DFT results

Crystal	Symmetry	Functional	Result
SrCa3MnO5	P21/m	r2SCAN+U	total magnetic moment per atom 0.00 Bohr magnetons per atom
CuSeO₄·H₂O	P1̄, triclinic	DFT (r2SCAN)	ΔEf -0.83 eV per atom